Crystal & Space group & System & Theory & Remark & Result \\
\hline
orthorhombic ordered AlP$_{0.75}$As$_{0.25}$ & Amm2 & (001) in-plane biaxial strain of +2% & WC & - & m$_{h}$* (harmonic average over directions) 0.290 m0 \\
orthorhombic Al$_{2}$InN$_{3}$ & Immm & - & DFT-LDA & doubtful & m$_{h}$* (harmonic average over directions) 0.682 m0 \\
gallium telluride (GaTe) & - & 2D sheet, lattice fixed to that of GaSe & MS2 & - & m$_{h}$* (harmonic average over directions) 0.176 m0 \\
tetragonal lanthanum tantalate (LaTaO$_{4}$) & P$\bar{4}$m2 & - & MS2 & - & m$_{h}$* (harmonic average over directions) 4.956 m0 \\
monoclinic K$_{2}$S$_{2}$O$_{4}$ClF & Pm & -2% uniaxial deformation along [100] & DFT-LDA & doubtful: it relaxed to a cell whose proportions differ from the given one's by over 8% & m$_{h}$* (harmonic average over directions) 0.429 m0; total energy per atom referenced to zero strain 1.309 meV atom⁻¹; axial stress under uniaxial loading (tensile positive) -1.245 GPa \\
rhombohedral cadmium metastannate (CdSnO$_{3}$) & R32 & (11$\bar{2}$0) in-plane biaxial strain of -0.8% & DFT (PBE) & doubtful & m$_{h}$* (harmonic average over directions) 1.670 m0 \\
CdZnSe2 & P-4m2 & +3% biaxial strain in the (001) plane & DFT-LDA & - & m$_{h}$* (harmonic average over directions) 0.137 m0 \\
BaSrTi2O6 & P4/mmm & +3% shear strain between [110] and [001] & vdW-DF-cx & doubtful & m$_{h}$* (harmonic average over directions) 1.157 m0 \\
monoclinic scandium aluminate (ScAlO$_{3}$) & C2/m & (001) in-plane biaxial strain of +3% & DFT (PBEsol) & - & m$_{h}$* (harmonic average over directions) 2.215 m0; total energy per atom referenced to zero strain 19.83 meV atom⁻¹; average in-plane stress (tensile positive) 9.377 GPa \\
tetragonal barium titanate (BaTiO$_{3}$) & I4/m & (001)-plane biaxial strain: +2%, cell clamped out of plane & r2SCAN meta-GGA & - & m$_{h}$* (harmonic average over directions) 2.332 m0; total energy per atom referenced to zero strain 5.175 meV atom⁻¹; average in-plane stress (tensile positive) 2.962 GPa \\
monoclinic ordered W$_{0.5}$Mo$_{0.5}$O$_{2}$ & Cm & - & PBE+D3(BJ) & - & m$_{h}$* (harmonic average over directions) 0.478 m0; Voigt–Reuss–Hill shear modulus 59.81 GPa; VRH Young's modulus 151.0 GPa; Poisson's ratio (Voigt–Reuss–Hill average) 0.263 \\
orthorhombic Hf$_{2}$BiKO$_{6}$ & Amm2 & (100) in-plane biaxial strain of -0.75% & DFT (PBEsol) & - & m$_{h}$* (harmonic average over directions) 1.711 m0; total energy per atom referenced to zero strain 1.639 meV atom⁻¹; average in-plane stress (tensile positive) -2.250 GPa \\
monoclinic AlGa$_{2}$N$_{3}$ & Cc & (001)-plane biaxial strain: -3%, cell clamped out of plane & vdW-DF-cx & - & m$_{h}$* (harmonic average over directions) 0.519 m0 \\
tetragonal Ti$_{2}$PbSrO$_{6}$ & P4/mmm & (001)-plane biaxial strain: +2%, cell clamped out of plane & DFT (PBEsol) & doubtful & m$_{h}$* (harmonic average over directions) 1.425 m0 \\
trigonal palladium thiophosphate (Pd$_{3}$P$_{2}$S$_{8}$) & P$\bar{3}$m1 & (0001) in-plane biaxial strain of -1.5% & DFT-LDA & - & m$_{h}$* (harmonic average over directions) 1.106 m0 \\
W3MoS4Se4 & P3m1 & -2.4% uniaxial strain along [1-100] & PBE+D3(BJ) & - & m$_{h}$* (harmonic average over directions) 0.890 m0; total energy per atom referenced to zero strain 7.588 meV atom⁻¹; axial stress under uniaxial loading (tensile positive) -5.447 GPa \\
rhombohedral ordered InP$_{0.25}$As$_{0.75}$ & R3m & - & r2SCAN meta-GGA & doubtful: the gap is so narrow that the bands may be inverted & m$_{h}$* (harmonic average over directions) 0.056 m0 \\
trigonal ordered Ga$_{0.625}$Al$_{0.375}$Se & P3m1 & - & PBEsol+D3(BJ) & - & m$_{h}$* (harmonic average over directions) 0.335 m0 \\
monoclinic ordered MoSe$_{0.75}$S$_{1.25}$ & Cm & (100) in-plane biaxial strain of -1.2% & DFT-LDA & - & m$_{h}$* (harmonic average over directions) 0.910 m0 \\
geikielite (MgTiO3) & R-3 & - & DFT (PBE) & doubtful & m$_{h}$* (harmonic average over directions) 2.181 m0 \\
Cu3TeS3Cl & R3m & +2% biaxial strain in the (0001) plane & r2SCAN meta-GGA & doubtful & m$_{h}$* (harmonic average over directions) 0.662 m0 \\
monoclinic InScSi$_{2}$O$_{7}$ & C2/c & - & DFT (PBE) & - & m$_{h}$* (harmonic average over directions) 2.721 m0; total energy with respect to the C2-ordered phase 3.007 meV atom⁻¹ \\
trigonal Zn$_{2}$CdMgS$_{4}$ & P3m1 & (0001)-plane biaxial strain: +1.5%, cell clamped out of plane & r2SCAN meta-GGA & - & m$_{h}$* (harmonic average over directions) 0.584 m0; total energy per atom referenced to zero strain 4.494 meV atom⁻¹; average in-plane stress (tensile positive) 2.139 GPa \\
tetragonal SnMgS$_{2}$ & P4/nmm & - & r2SCAN meta-GGA & - & m$_{h}$* (harmonic average over directions) 1.173 m0 \\
tetragonal TiZrSn$_{2}$O$_{6}$ & P4/mmm & - & mBJ & - & m$_{h}$* (harmonic average over directions) 0.455 m0 \\
SnGe3Se3Te & Pm & - & DFT-LDA & doubtful: the gap is so narrow that the bands may be inverted & m$_{h}$* (harmonic average over directions) 0.247 m0 \\
cubic SnTiSr$_{2}$O$_{6}$ & Fm$\bar{3}$m & (001) in-plane biaxial strain of -1% & DFT (PBEsol) & doubtful & m$_{h}$* (harmonic average over directions) 1.081 m0 \\
triclinic V$_{4}$BiLiO$_{12}$ & P$\bar{1}$ & under an applied pressure of 2.5 GPa & LDA+U & - & m$_{h}$* (harmonic average over directions) 0.819 m0 \\
LuGa2AlS6 & R3 & - & DFT-LDA & - & m$_{h}$* (harmonic average over directions) 1.040 m0 \\
tetragonal SnTiBa$_{2}$O$_{6}$ & P4/mmm & -2.4% uniaxial deformation along [001] & r2SCAN meta-GGA & doubtful & m$_{h}$* (harmonic average over directions) 1.151 m0 \\
cubic PtZrGe & F$\bar{4}$3m & - & DFT (PBE) & - & m$_{h}$* (harmonic average over directions) 0.375 m0; Voigt–Reuss–Hill shear modulus 59.62 GPa; VRH Young's modulus 157.3 GPa; elastic stiffness c11 203.5 GPa; elastic stiffness c12 115.4 GPa \\
GaAlO3 & Cm & -2.4% biaxial strain in the (100) plane, other dimensions held & DFT (PBEsol) & - & m$_{h}$* (harmonic average over directions) 3.106 m0; total energy per atom referenced to zero strain 17.12 meV atom⁻¹; average in-plane stress (tensile positive) -11.55 GPa \\